{"formula": "hexagonal La2O3", "sg": "P-3m1", "case": "Ge on La's site next to N on O's site, charge +3, spin 1/2, on the O site with 4 La at a mean 2.39 Å, about C1 symmetry, nucleus: La with 7 O at 2.30 to 2.82 Å, 3.64 Å from the atom with the most spin", "xc": "HSE06 hybrid DFT", "remark": "the isotropic part lacks core polarization", "isotropic part of the ¹³⁹La hyperfine tensor [MHz]": 7.22, "b(¹³⁹La) (A∥ = a_iso + 2b) [MHz]": 3.74}